gaseous B(SiCl3)Cl2 (name: dichloro(trichlorosilyl)borane) was studied in binary-encounter-Bethe (BEB) theory on Hartree-Fock orbitals with an ωB97M-V threshold (remark: not checked against measurements), where its 12 eV total electron ionisation (EI) cross-section equals 0.164 Å², its 15 eV total electron ionisation (EI) cross-section equals 1.58 Å², its 20 eV total electron ionisation (EI) cross-section equals 6.03 Å², its 30 eV total electron ionisation (EI) cross-section equals 12.4 Å², its 50 eV total electron ionisation (EI) cross-section equals 17.6 Å² and its 70 eV total electron ionisation (EI) cross-section equals 18.6 Å².

Within B2GP-PLYP-D3(BJ)//ωB97X-D3(BJ), the removal of one chlorine atom from an isolated TaCl<sub>5</sub>(NH<sub>3</sub>) molecule to leave TaCl<sub>4</sub>(NH<sub>3</sub>) (remark: not checked against measurements) is found to have an energy required to break the bond at T = 0 K of 3.86 eV.

a rearranged form of amorphous Si3N4 with NH2 and NH, after replacing 2.6 NH2 per nm² by F (1.16 nm² cell) was studied in HSE06//r2SCAN+rVV10 (remark: one patch of a glass that a learned potential made), where its ΔE<sub>vac</sub> vs. the unmodified surface (referenced to the potential deep in the slab) equals 0.83 eV.

Mn on the Zn site (Mn<sub>Zn</sub>) in zinc oxide (charge +1, spin 2, about Cs symmetry, nucleus: O with 1 Mn at 1.94 Å and 3 Zn at 2.00 to 2.02 Å, 1.94 Å from the atom with the most spin) was studied in PBEsol on HSE06 geometries, where its ¹⁷O Fermi contact term equals -9.90 MHz, its b(¹⁷O) in A∥ = a + 2b equals 1.91 MHz, its ¹⁷O NQCC equals -1.22 MHz and its ∫(ρ↑ − ρ↓) dV over the atom's Voronoi cell equals 0.094 electrons.